| crystal | system | functional | remark | mean I-Rh ICOHP (added I bonded to 4 Rh) [eV] | mean I-Rh bond order ICOBI (added I bonded to 4 Rh) |
|---|---|---|---|---|---|
| I/Rh(100) with 0.9 I atoms nm⁻² adsorbed on the originally clean surface | cell area 1.15 nm² | r2SCAN+rVV10 | from a provisional projection; its electronic state is in doubt | -1.70 | 0.28 |